## m-zirconium oxide, substitutional iridium impurity at the zirconium site, charge +3, spin 2, about C1 symmetry, nucleus: Ir with 6 O at 1.86 to 2.00 Å, part of the defect and with the most spin
HSE06 results
remark: transition-metal guests' couplings missed their lab check; the orbital term is left out, and may be large; the isotropic part lacks core polarization; in a test radical the isotropic part was over 25% off the all-electron value
anisotropic ¹⁹³Ir hyperfine constant b (A∥ = a + 2b): 0.62 MHz